{"formula": "ordered AlP0.75Sb0.25", "sg": "Amm2, No. 38", "xc": "PBE", "minimum optical phonon frequency ω_min at the Γ point (imaginary modes negative) [cm⁻¹]": 62.01}
{"formula": "TaAlCa2O6", "sg": "P4/mmm, No. 123", "case": "constrained to the Pb2AlTaO6 lattice", "xc": "PBE0", "calculated min. direct gap [eV]": 4.342}
{"formula": "HfAl2BaO6", "sg": "I-42m, No. 121", "xc": "revPBE", "calculated band gap [eV]": 3.53}
{"formula": "LuScO3 (lutetium scandium oxide)", "sg": "P3m1, No. 156", "xc": "SevenNet-l3i5 (machine-learned potential)", "minimum optical phonon frequency ω_min at the Γ point (imaginary modes negative) [cm⁻¹]": 138.4}
{"formula": "Ta2CoCdO7", "sg": "Ima2, No. 46", "xc": "PBE+U", "magnetic moment [μB/atom]": 0.00}
{"formula": "GaIn5Sb6", "sg": "P-4m2, No. 115", "xc": "PBEsol", "volume [Å^3/atom]": 33.7}
{"formula": "Nb5TiCN5", "sg": "P3m1, No. 156", "case": "P = 8 GPa", "xc": "LDA", "calculated band gap [eV]": 0.00}
{"formula": "Co6LiP4", "sg": "P-6m2, No. 187", "xc": "PBEsol", "calculated band gap [eV]": 0.00}